First-principles data

clean Al(100), one impact of a neutral 25 eV Ar atom, perpendicular impact on a slab at 0 K, lateral offsets of 1.06 and 1.96 Å from two uppermost Al atoms, depth positive below the highest host atom and negative above
functional: r2SCAN molecular dynamics
remark: one trajectory, not a mean
E_kin,slab(t = 36 fs): 9.56 eV
E_kin,slab(t = 49.9 fs): 9.79 eV
E_kin,slab(t = 131.7 fs): 5.64 eV
E_kin,slab(t = 201.9 fs): 4.24 eV
E_kin,slab(t = 229.1 fs): 4.37 eV
E_kin,slab(t = 283.7 fs): 3.80 eV

single Ni adatom on 3% biaxially tensile-strained Rh(111)
functional: RPBE
remark: not checked against measurements
ΔE_hop, easy direction: 0.188 eV

GaMe3 adsorbed on GaAs(110), with one OH on each top Ga and one H on each top As, coverage 0.74 per nm², reacted: split into GaC2H7O (with OH from the surface, unbound) and CH3 (on Ga), 1 Ga-C bond opened
functional: ωB97M-V//r2SCAN+rVV10
remark: not checked against measurements; the surface is metastable, as it has a lower form; other products may be lower
reactive adsorption energy from the gas (negative if exothermic): -1.50 eV

Ga2O3 with an amorphous structure, Ga atom (bonded to 5 O; 3.71 Å from the defect) at interstitial H (charge -1; as H on metal; nearest metals Ga at 1.6 Å, Ga at 1.8 Å, Ga at 2.8 Å, Ga at 2.8 Å and Ga at 3.0 Å)
functional: LAK on r2SCAN geometries
remark: such values missed their lab check; a learned potential made the glass; usually not the lowest form at this charge; includes a lasting rearrangement of the glass
⁷¹Ga quadrupole coupling C_Q (eQV_zz/h): -18.5 MHz

monoclinic As2Se3 (P21/c), Pt on As's site, on the 4e site with 3 Se neighbours at a mean 2.42 Å
functional: DD-RSH-CAM
dNN(Pt–Se) at q = +1: 2.43 Å
off-center displacement of Pt (charge state +1): 0.58 Å
dNN(Pt–Se) at q = 0: 2.44 Å
off-center displacement of Pt (charge state 0): 0.53 Å
dNN(Pt–Se) at q = -1: 2.43 Å
off-center displacement of Pt (charge state -1): 0.54 Å

the aqueous cleavage of the Si-O bond of SiF2-O in the ring SiF2O(SiH2O) (a cluster model of strained SiO2) by HF with H3O⁺, 3 further explicit waters, etchant at 1 mol/L, its parts already together, associative path
functional: LC-ωPBE-D3(BJ)/SMD//B3LYP-D4
remark: this method missed its lab check; the change with temperature is unreliable; rough, as its top isn't a saddle
log10 k (Eyring, per bond, k in s⁻¹, 80 °C, 1 M preassociated etchant): 6.0

zircon-type HfSiO4, Y incorporated on the Hf sublattice neighboring La incorporated on the Hf sublattice, global-minimum configuration found for each charge state
functional: DFT-HSE06
remark: the supercell may bias an open shell's anisotropy; not checked against measurements
lowest principal elastic dipole moment at charge 0 (positive sign: defect expands the lattice): 35.7 eV
median of the three elastic dipole tensor eigenvalues for the defect with charge 0 (positive when the crystal tends to expand): 37.5 eV
maximum eigenvalue of the elastic dipole tensor Pij for q = 0 (positive = expansive): 48.7 eV

a shorted capacitor of polar (Pca21) Hf0.5Zr0.5O2 (001) between O-ended RuO2(100) electrodes, 8 cation planes thick, ordered alloy, rutile RuO2 strained to fit the film, abrupt single-domain model, polarization counted from cubic fluorite, with 1/2 H added for each outermost cation at its top interface, polarized toward the top interface
functional: HSE06 band edges on the r2SCAN+rVV10 line-up
remark: this method missed its lab check; an electrode reconstructed; sensitive to spin
electron SBH at the interface on the tail side of the polarization vector: 4.03 eV
φBn at the interface where P points from the film into the electrode: 2.66 eV
hole Schottky barrier height with polarization pointing away from the interface: 1.72 eV
hole SBH at the interface on the head side of the polarization vector: 3.09 eV

Sn-doped tetragonal ZrO2 (P42/nmc) with 6.25% of the cation sites substituted, epitaxial constraint: polar phase (001), biaxial strain -2%, orientation of lowest energy for this phase, 1 SQS, Zr30Sn2O64
functional: r2SCAN+rVV10
remark: this method missed its lab check
average clamped static dielectric constant: 51.5
out-of-plane static dielectric constant at fixed strain, with the fourfold axis along the film normal: 18.1
minimum principal value of the static relative permittivity tensor at fixed strain: 18.1
intermediate principal component of the static permittivity tensor (clamped): 59.9
largest eigenvalue of the static dielectric tensor at fixed strain: 76.3

hexagonal La2O3 (P-3m1), C incorporated on the La sublattice, net magnetization 0 μB (q = -1), 1 μB (q = -2), metastable geometry for q = -1
functional: DFT-r2SCAN
remark: it has rearranged away from the named sites; one charge is never the lowest (negative U); the same atoms are lower as another defect; this method missed its lab check
(−/2−) CTL above the VBM: 3.55 eV
(−/2−) CTL below the CBM: 0.68 eV

the gas-phase protolysis W(CH3)5(OH) + H2O → W(CH3)4(OH)2 + CH4
functional: transition-state theory with Eckart tunneling on r2SCAN-D4//ωB97X-D3(BJ)
remark: the same calculation in ωB97M-V missed its lab check on rates
decadic logarithm of the reaction rate constant in cm³ per molecule per second at 100 °C in the high-pressure limit: -18.9
decadic logarithm of the reaction rate constant in cm³ per molecule per second at 200 °C in the high-pressure limit: -18.1
decadic logarithm of the reaction rate constant in cm³ per molecule per second at 300 °C in the high-pressure limit: -17.5
decadic logarithm of the reaction rate constant in cm³ per molecule per second at 400 °C in the high-pressure limit: -17.1

SiO2(101) (α-cristobalite, 4.9 single silanols/nm²), band of the bend of OH bonded to Si (the lower in wavenumber of 2 such; one mode per cell) at the reacting site after the step O-HfCl3* + iPrOH → O-HfCl2(OiPr)* + HCl (earlier: HfCl4 binds at O-H and loses Cl as HCl), slab model with a cell area of 1.6 nm²
functional: rev-vdW-DF2
remark: not checked against measurements; the product may have lower forms
infrared band strength per cell for out-of-plane polarisation: 86 km/mol

metathesis reaction RuHF4 + SiH4 → RuH2F3 + SiH3F in the gas phase
functional: r2SCAN-D4//ωB97X-D3(BJ)
remark: not checked against measurements; spin-contaminated
enthalpic barrier at 298 K from infinitely separated reactants along the doublet reaction path: 100.3 kJ mol⁻¹

HfZrO4 (Pc), H interstitial neighboring Si incorporated on the Hf sublattice, polar orthorhombic phase, Hf and Zr in alternate (001) planes, charge 0, spin 1/2, about C1 symmetry, nucleus: O with 1 Si at 1.66 Å and 2 Zr at 2.10 to 2.28 Å, 1.66 Å from the atom with the most spin
functional: DD-PBE0 on HSE06 geometries
remark: this charge is never the stable one
isotropic hyperfine interaction with the oxygen-17 nucleus: -39.0 MHz
electron–nuclear dipolar coupling constant T for ¹⁷O (A∥ = A_iso + 2T): -9.12 MHz
¹⁷O NQCC: -3.34 MHz
Voronoi atomic spin population ρ: 0.054 electrons

γ-InSe (R3m) with 3.12 % of the Se atoms substituted by Br, i.e. 5.3×10²⁰ Br per cm³, bulk layered structure, periodic neutral dopants, site beside 3 In in the upper half of the layer (along z), host r2SCAN+rVV10 lattice, Wyckoff site symmetry 3m, SOC off
functional: r2SCAN on r2SCAN+rVV10 geometries
remark: not checked against measurements; another form is close in energy, and other methods may prefer it
relative band velocity at EF (doped/undoped, with the dopant-array band-folding correction): 0.97
Bloch spectral weight of the unfolded band at the Fermi level EF: 96 %
Br character of the band at the Fermi surface: 3.2 %
site-projected band weight at the Fermi surface (replaced atom, before doping): 1.1 %

non-crystalline Ga-Zn oxide of metal composition Ga:Zn = 2:1, hydroxyl's O at interstitial H (charge +1)
functional: LAK with a full core hole on r2SCAN geometries
remark: such values missed their lab check; a learned potential made the glass; some sites include a lasting rearrangement of the glass
O K-edge NEXAFS centroid shift scatter (1σ, N = 32 sites): 0.25 eV
centroid shift of the O K-edge X-ray absorption, same atom with versus without the defect, mean over 12 sites bonded to 2 Ga: 1.00 eV
site-averaged oxygen K-edge X-ray absorption centroid shift (10 sites bonded to 1 gallium and 1 zinc atoms, each referenced to the same atom without the defect): 0.89 eV
site-averaged oxygen K-edge X-ray absorption centroid shift (8 sites bonded to 1 gallium and 2 zinc atoms, each referenced to the same atom without the defect): 0.75 eV